First-principles data

triclinic C24H30N6O6S2 (space group P-1) by r²SCAN+rVV10 → 2p-projected electron count per N site in the occupied bands 4.2, DOS-weighted average of E − E_VBM over occupied N 2p states -5.93 eV, 3p-projected electron count per S site in the occupied bands 1.4, DOS-weighted average of E − E_VBM over occupied S 3p states -7.24 eV
monoclinic Mo2DyCsO8 (space group P2/c) by r²SCAN → 2p-projected electron count per O site in the occupied bands 4.8, DOS-weighted average of E − E_VBM over occupied O 2p states -2.03 eV
monoclinic CaHgSiO4·H2O (space group Cc) by r²SCAN → 2p-projected electron count per O site in the occupied bands 5.2, DOS-weighted average of E − E_VBM over occupied O 2p states -2.58 eV
monoclinic Mo3TiAs4 (space group Pm) by r²SCAN → 3d-projected electron count per Ti site in the occupied bands 2.9, titanium 3d band centre (filled states only, Fermi level at zero) -2.30 eV, 4d-projected electron count per Mo site in the occupied bands 5.4, molybdenum 4d band centre (filled states only, Fermi level at zero) -2.87 eV, 4s-projected electron count per As site in the occupied bands 1.5, arsenic 4s band centre (filled states only, Fermi level at zero) -11.92 eV
orthorhombic Ag4Mg9Sc11 (space group Cmmm) by r²SCAN → 3d-projected electron count per Sc site in the occupied bands 2.0, scandium 3d band centre (filled states only, Fermi level at zero) -1.08 eV, 4d-projected electron count per Ag site in the occupied bands 9.7, silver 4d band centre (filled states only, Fermi level at zero) -5.58 eV
Ti6CoIr5 (space group Cmmm) by r²SCAN → 3d-projected electron count per Ti site in the occupied bands 2.8, titanium 3d band centre (filled states only, Fermi level at zero) -2.95 eV, 3d-projected electron count per Co site in the occupied bands 7.7, cobalt 3d band centre (filled states only, Fermi level at zero) -2.76 eV, 5d-projected electron count per Ir site in the occupied bands 8.0, iridium 5d band centre (filled states only, Fermi level at zero) -3.91 eV
hexagonal Fe6SrGe6 (space group P6/mmm) by r²SCAN → 3d-projected electron count per Fe site in the occupied bands 6.8, iron 3d band centre (filled states only, Fermi level at zero) -2.82 eV, 4s-projected electron count per Ge site in the occupied bands 1.5, germanium 4s band centre (filled states only, Fermi level at zero) -9.04 eV, 4p-projected electron count per Ge site in the occupied bands 3.0, germanium 4p band centre (filled states only, Fermi level at zero) -3.70 eV
HfPtZn (space group P-62m) by r²SCAN → 5d-projected electron count per Hf site in the occupied bands 3.2, hafnium 5d band centre (filled states only, Fermi level at zero) -2.82 eV, 5d-projected electron count per Pt site in the occupied bands 9.0, platinum 5d band centre (filled states only, Fermi level at zero) -4.07 eV, 3d-projected electron count per Zn site in the occupied bands 9.9, zinc 3d band centre (filled states only, Fermi level at zero) -7.35 eV
monoclinic Pa2CoCeO8 (space group P2/m) by r²SCAN+U → 5d-projected electron count per Ce site in the occupied bands 1.3, DOS-weighted average of E − E_VBM over occupied Ce 5d states -3.57 eV, 4f-projected electron count per Ce site in the occupied bands 0.8, DOS-weighted average of E − E_VBM over occupied Ce 4f states -1.86 eV, 3d-projected electron count per Co site in the occupied bands 7.2, DOS-weighted average of E − E_VBM over occupied Co 3d states -2.60 eV
monoclinic BiP2O7 (space group P21) by r²SCAN → 6s-projected electron count per Bi site in the occupied bands 1.6, bismuth 6s band centre (filled states only, Fermi level at zero) -8.46 eV, 6p-projected electron count per Bi site in the occupied bands 1.1, bismuth 6p band centre (filled states only, Fermi level at zero) -5.92 eV, 3p-projected electron count per P site in the occupied bands 1.1, phosphorus 3p band centre (filled states only, Fermi level at zero) -5.94 eV
trigonal AgIrNa2H6 (space group P-3m1) by r²SCAN → 5d-projected electron count per Ir site in the occupied bands 8.2, DOS-weighted average of E − E_VBM over occupied Ir 5d states -1.98 eV, 4d-projected electron count per Ag site in the occupied bands 9.9, DOS-weighted average of E − E_VBM over occupied Ag 4d states -2.65 eV, 1s-projected electron count per H site in the occupied bands 1.3, DOS-weighted average of E − E_VBM over occupied H 1s states -3.28 eV
tetragonal AuPd5Te (space group P4/mmm) by r²SCAN → 4d-projected electron count per Pd site in the occupied bands 9.3, palladium 4d band centre (filled states only, Fermi level at zero) -2.54 eV, 5d-projected electron count per Au site in the occupied bands 9.7, gold 5d band centre (filled states only, Fermi level at zero) -3.77 eV, 5s-projected electron count per Te site in the occupied bands 1.7, tellurium 5s band centre (filled states only, Fermi level at zero) -12.82 eV
rhombohedral Au3Pd3Sc (space group R-3) by r²SCAN → 3d-projected electron count per Sc site in the occupied bands 1.7, scandium 3d band centre (filled states only, Fermi level at zero) -2.98 eV, 4d-projected electron count per Pd site in the occupied bands 9.4, palladium 4d band centre (filled states only, Fermi level at zero) -2.64 eV, 5d-projected electron count per Au site in the occupied bands 9.7, gold 5d band centre (filled states only, Fermi level at zero) -4.54 eV
KLi2Cu2As2 (space group R-3m) by r²SCAN → 3p-projected electron count per K site in the occupied bands 6.0, potassium 3p band centre (filled states only, Fermi level at zero) -14.22 eV, 3d-projected electron count per Cu site in the occupied bands 9.8, copper 3d band centre (filled states only, Fermi level at zero) -2.62 eV, 4s-projected electron count per As site in the occupied bands 1.7, arsenic 4s band centre (filled states only, Fermi level at zero) -10.61 eV
tetragonal WRb2Br2Cl4 (space group I4/mmm) by r²SCAN+U+rVV10 → 4p-projected electron count per Rb site in the occupied bands 6.0, DOS-weighted average of E − E_VBM over occupied Rb 4p states -9.48 eV, 5d-projected electron count per W site in the occupied bands 4.2, 4p-projected electron count per Br site in the occupied bands 5.5, DOS-weighted average of E − E_VBM over occupied Br 4p states -1.64 eV, 3p-projected electron count per Cl site in the occupied bands 5.5
monoclinic TlRb3S3 (space group C2/m) by r²SCAN+rVV10 → 4p-projected electron count per Rb site in the occupied bands 6.0, DOS-weighted average of E − E_VBM over occupied Rb 4p states -10.15 eV, 6s-projected electron count per Tl site in the occupied bands 1.2, DOS-weighted average of E − E_VBM over occupied Tl 6s states -5.90 eV, 6p-projected electron count per Tl site in the occupied bands 1.6, 3p-projected electron count per S site in the occupied bands 5.0